Relaxed structures from a DFT study of these cases:
- atomic H on the Al-terminated θ-CuAl2(001) surface; 1.4 H atoms/nm²
- subsurface interstitial H under the Al-terminated θ-CuAl2(001) surface; 1.4 H atoms/nm²
- inward diffusion of H at the Al-terminated θ-CuAl2(001) surface; 1.4 H atoms/nm²
- outward diffusion of H at the Al-terminated θ-CuAl2(001) surface; 1.4 H atoms/nm²
- the transition state for diffusion of H into the Al-terminated θ-CuAl2(001) surface; 1.4 H atoms/nm²

They can include metastable forms, forms that only their symmetry keeps from distorting, and reference structures, such as a clean host or a free molecule. Many lattices were held, and may come from another functional. Learned potentials proposed many of the starting structures, and made any amorphous part.

A slab (48 Al, 20 Cu and 1 H atoms), relaxed in rev-vdW-DF2 with the first 24 atoms held:
69
Lattice="8.5418 0 0 0 8.5418 0 0 0 25.7" pbc="T T F"
Al 2.135 0.783 5.5
Al 5.054 2.135 5.5
Al 7.758 2.135 5.5
Al 2.135 3.488 5.5
Al 6.406 5.054 5.5
Al 0.783 6.406 5.5
Al 3.488 6.406 5.5
Al 6.406 7.758 5.5
Cu 0 0 6.717
Cu 4.271 0 6.717
Cu 0 4.271 6.717
Cu 4.271 4.271 6.717
Al 6.406 0.783 7.934
Al 0.783 2.135 7.934
Al 3.488 2.135 7.934
Al 6.406 3.488 7.934
Al 2.135 5.054 7.934
Al 5.054 6.406 7.934
Al 7.758 6.406 7.934
Al 2.135 7.758 7.934
Cu 0 0 9.15
Cu 4.271 0 9.15
Cu 0 4.271 9.15
Cu 4.271 4.271 9.15
Al 5.018 2.135 10.321
Al 7.798 2.135 10.321
Al 2.135 0.763 10.382
Al 2.135 3.505 10.381
Al 6.406 5.032 10.371
Al 0.77 6.405 10.386
Al 3.502 6.406 10.385
Al 6.406 7.778 10.37
Cu 4.272 0.007 11.586
Cu 8.539 0.006 11.586
Cu 4.272 4.262 11.585
Cu 8.539 4.262 11.586
H 6.405 2.134 12.281
Al 0.784 2.134 12.789
Al 3.487 2.134 12.788
Al 2.135 5.05 12.784
Al 5.034 6.404 12.794
Al 7.775 6.405 12.795
Al 2.135 7.761 12.783
Al 6.406 0.556 12.868
Al 6.406 3.711 12.867
Cu 0.006 0.005 14.042
Cu 4.264 0.005 14.042
Cu 0.005 4.263 14.042
Cu 4.264 4.263 14.042
Al 2.135 0.782 15.217
Al 5.059 2.134 15.247
Al 7.758 2.135 15.246
Al 2.135 3.489 15.216
Al 0.782 6.405 15.224
Al 3.487 6.405 15.221
Al 6.406 5.055 15.276
Al 6.406 7.755 15.278
Cu -0.001 0 16.553
Cu 4.272 0.001 16.552
Cu 0 4.268 16.552
Cu 4.271 4.266 16.551
Al 6.407 0.821 17.542
Al 0.815 2.134 17.521
Al 3.448 2.134 17.517
Al 6.408 3.453 17.543
Al 2.137 5.091 17.506
Al 5.079 6.404 17.528
Al 7.728 6.405 17.528
Al 2.136 7.719 17.506

A slab (48 Al, 20 Cu and 1 H atoms), relaxed in rev-vdW-DF2 with the first 24 atoms held:
69
Lattice="8.5418 0 0 0 8.5418 0 0 0 25.7" pbc="T T F"
Al 2.135 0.783 5.5
Al 5.054 2.135 5.5
Al 7.758 2.135 5.5
Al 2.135 3.488 5.5
Al 6.406 5.054 5.5
Al 0.783 6.406 5.5
Al 3.488 6.406 5.5
Al 6.406 7.758 5.5
Cu 0 0 6.717
Cu 4.271 0 6.717
Cu 0 4.271 6.717
Cu 4.271 4.271 6.717
Al 6.406 0.783 7.934
Al 0.783 2.135 7.934
Al 3.488 2.135 7.934
Al 6.406 3.488 7.934
Al 2.135 5.054 7.934
Al 5.054 6.406 7.934
Al 7.758 6.406 7.934
Al 2.135 7.758 7.934
Cu 0 0 9.15
Cu 4.271 0 9.15
Cu 0 4.271 9.15
Cu 4.271 4.271 9.15
Al 2.131 0.774 10.376
Al 5.057 2.133 10.353
Al 7.777 2.128 10.378
Al 2.132 3.49 10.356
Al 6.413 5.044 10.358
Al 0.776 6.41 10.375
Al 3.494 6.408 10.355
Al 6.418 7.767 10.366
Cu 4.271 4.27 11.539
Cu 4.278 0 11.559
Cu 0.006 4.269 11.569
Cu 0.008 8.538 11.587
Al 3.483 2.13 12.719
Al 6.418 3.486 12.729
Al 2.137 5.068 12.722
Al 5.085 6.409 12.714
Al 6.433 0.777 12.771
Al 0.77 2.12 12.78
Al 7.798 6.415 12.79
Al 2.137 7.773 12.778
Cu 4.276 4.278 13.924
Cu 0.028 4.263 14.002
Cu 4.301 8.537 13.971
Cu 0.016 0 14.071
Al 5.092 2.149 15.08
Al 2.18 3.459 15.106
Al 6.423 5.031 15.099
Al 3.495 6.406 15.115
Al 2.18 0.763 15.192
Al 7.797 2.123 15.24
Al 0.792 6.409 15.228
Al 6.422 7.745 15.185
Cu 4.31 4.278 16.372
Cu 0.053 4.237 16.486
Cu 4.325 8.533 16.453
Cu 0.042 8.537 16.655
Al 6.323 0.97 17.443
Al 1.098 2.185 17.4
Al 7.63 6.281 17.438
Al 2.247 7.636 17.449
Al 3.698 2.17 17.5
Al 6.402 3.573 17.475
Al 2.208 5.014 17.451
Al 5.022 6.378 17.457
H 7.686 8.524 18.078

A slab (48 Al, 20 Cu and 1 H atoms), relaxed in rev-vdW-DF2 with the first 24 atoms held:
69
Lattice="8.5418 0 0 0 8.5418 0 0 0 25.7" pbc="T T F"
Al 2.135 0.783 5.5
Al 5.054 2.135 5.5
Al 7.758 2.135 5.5
Al 2.135 3.488 5.5
Al 6.406 5.054 5.5
Al 0.783 6.406 5.5
Al 3.488 6.406 5.5
Al 6.406 7.758 5.5
Cu 0 0 6.717
Cu 4.271 0 6.717
Cu 0 4.271 6.717
Cu 4.271 4.271 6.717
Al 6.406 0.783 7.934
Al 0.783 2.135 7.934
Al 3.488 2.135 7.934
Al 6.406 3.488 7.934
Al 2.135 5.054 7.934
Al 5.054 6.406 7.934
Al 7.758 6.406 7.934
Al 2.135 7.758 7.934
Cu 0 0 9.15
Cu 4.271 0 9.15
Cu 0 4.271 9.15
Cu 4.271 4.271 9.15
Al 6.406 5.045 10.344
Al 0.78 6.406 10.328
Al 3.492 6.406 10.329
Al 6.406 7.769 10.345
Al 2.136 0.772 10.387
Al 5.04 2.134 10.384
Al 7.773 2.134 10.383
Al 2.136 3.495 10.384
Cu 4.28 0.005 11.586
Cu 8.533 0.005 11.585
Cu 4.279 4.262 11.584
Cu 8.533 4.262 11.583
Al 6.405 0.777 12.814
Al 0.773 2.133 12.795
Al 3.5 2.132 12.797
Al 6.405 3.486 12.809
Al 2.135 5.027 12.795
Al 4.761 6.404 12.773
Al 8.042 6.404 12.767
Al 2.136 7.779 12.797
H 6.403 6.401 13.008
Cu 4.279 4.266 14.049
Cu 8.532 4.266 14.045
Cu 8.534 8.538 14.048
Cu 4.278 8.537 14.052
Al 2.135 0.778 15.227
Al 5.045 2.13 15.233
Al 7.76 2.131 15.227
Al 2.135 3.485 15.222
Al 6.406 5.029 15.281
Al 0.767 6.401 15.258
Al 3.502 6.4 15.267
Al 6.407 7.777 15.286
Cu 0.004 -0.001 16.564
Cu 0.002 4.259 16.558
Cu 4.268 4.259 16.564
Cu 4.268 8.539 16.571
Al 6.408 0.819 17.538
Al 0.822 2.13 17.521
Al 3.443 2.13 17.526
Al 6.408 3.45 17.538
Al 2.133 5.07 17.532
Al 5.096 6.397 17.55
Al 7.73 6.399 17.549
Al 2.134 7.708 17.527

A slab (48 Al, 20 Cu and 1 H atoms), relaxed in rev-vdW-DF2 with the first 24 atoms held:
69
Lattice="8.5418 0 0 0 8.5418 0 0 0 25.7" pbc="T T F"
Al 2.135 0.783 5.5
Al 5.054 2.135 5.5
Al 7.758 2.135 5.5
Al 2.135 3.488 5.5
Al 6.406 5.054 5.5
Al 0.783 6.406 5.5
Al 3.488 6.406 5.5
Al 6.406 7.758 5.5
Cu 0 0 6.717
Cu 4.271 0 6.717
Cu 0 4.271 6.717
Cu 4.271 4.271 6.717
Al 6.406 0.783 7.934
Al 0.783 2.135 7.934
Al 3.488 2.135 7.934
Al 6.406 3.488 7.934
Al 2.135 5.054 7.934
Al 5.054 6.406 7.934
Al 7.758 6.406 7.934
Al 2.135 7.758 7.934
Cu 0 0 9.15
Cu 4.271 0 9.15
Cu 0 4.271 9.15
Cu 4.271 4.271 9.15
Al 2.135 0.777 10.374
Al 5.04 2.135 10.361
Al 7.773 2.135 10.361
Al 2.135 3.498 10.37
Al 6.406 5.049 10.367
Al 0.775 6.405 10.366
Al 3.496 6.405 10.365
Al 6.406 7.762 10.366
Cu 0.004 4.274 11.568
Cu 4.266 4.274 11.568
Cu 0.004 8.536 11.568
Cu 4.267 8.536 11.568
Al 6.407 0.792 12.706
Al 6.406 3.474 12.702
Al 0.783 2.134 12.752
Al 3.487 2.134 12.752
Al 2.135 5.053 12.761
Al 5.056 6.405 12.751
Al 7.754 6.405 12.752
Al 2.135 7.764 12.767
Cu 0.007 4.275 13.997
Cu 4.263 4.275 13.996
Cu 0.006 8.537 13.998
Cu 4.265 8.537 13.997
Al 6.406 4.878 15.115
Al 6.407 7.935 15.123
Al 2.136 0.779 15.179
Al 5.048 2.134 15.168
Al 7.766 2.134 15.17
Al 2.135 3.482 15.172
Al 0.792 6.407 15.182
Al 3.478 6.406 15.181
H 6.408 6.404 16.03
Cu 4.275 4.274 16.5
Cu 8.537 4.274 16.501
Cu 4.277 8.53 16.504
Cu 8.537 8.531 16.505
Al 6.406 0.813 17.486
Al 0.827 2.132 17.458
Al 3.454 2.132 17.46
Al 6.406 3.443 17.477
Al 2.135 5.086 17.458
Al 2.136 7.725 17.471
Al 5.025 6.401 17.56
Al 7.785 6.401 17.56
